compound & system & method & remark & result \\
\hline
MgF$_2$ surface with (110) orientation & reaction Mg(C2H5)2* → Mg vacancy + Mg(C2H5)2(g) at a top Mg atom (originally bonded to 5 F), 1.58 nm² surface cell & r²SCAN+rVV10 & not checked against measurements & energy required for desorption of the etch product 3.35 eV \\
CuAu-type InGaAs$_2$ & Be-Te pair ($\mathrm{Be_{Ga}}$–$\mathrm{Te_{As}}$), mostly random alloy modeled as a (001) monolayer superlattice of In and Ga, 0 charge state, Cs point symmetry & HSE06 at r²SCAN's lattice & - & mean Be–As distance over 3 neighbors of the defect Be atom in a 64-site cell with one k-point 2.289 Å \\